Compound, Method, Remark, log10 of the forward rate constant in s⁻¹ at 200 °C, log10 of the forward rate constant in s⁻¹ at 300 °C, log10 of the forward rate constant in s⁻¹ at 400 °C, "log10 of the reverse rate coefficient in s⁻¹ per surface site at 300 °C, for unit coverages of the reacting species", Base-10 logarithm of the reactive sticking coefficient at 300 °C
"loss of one H atom from adsorbed N(CH3)3 to the Ni(111) surface, leaving CH3N(CH2)CH3* and H*", harmonic transition-state theory on rev-vdW-DF2, this method missed its lab check on barriers, 5.7, 6.9, 7.8, 5.2, -1.0